First-principles data

[DSH] cubic Mg2Ge, substitutional arsenic impurity at the magnesium site, 1 in every 32 substituted: largest single-site spin moment (m_max) = 0.054 μ_B
[r2SCAN meta-GGA] AlZnPt2Co2Hf2 (P-4m2), neutral hafnium antisite on the platinum site, 32-atom simulation cell: density of electronic states g(E) within roughly 0.4 eV on either side of the Fermi level = 0.354 states/eV per atom, spin polarization P close to the Fermi level = 49.31 %, total spin moment ms of the cell = 11.88 μ_B, largest single-site spin moment (m_max) = 1.606 μ_B
[r2SCAN meta-GGA] Sr2CaAu (Pnma): cell volume per atom = 38.5 Å³ per atom
[r2SCAN+SOC] Pd15AuSn4 (P4/mmm), neutral Pd-on-Sn antisite (site 2 of 2), 40-atom cell: density of electronic states g(E) within roughly 0.4 eV on either side of the Fermi level = 0.735 states/eV per atom